DFT results

- ErCrO4 in I41/amd: DFT (PBE) (remark: 4f moments left out) magnetization M 0.17 μB per atom